Computed values

[DFT-PBEsol] MnCo₂Pb (Fm3̄m), uniaxially strained by +1.5% along [001], zero transverse strain (remark: doubtful): spin polarisation near the Fermi level = 40.98 %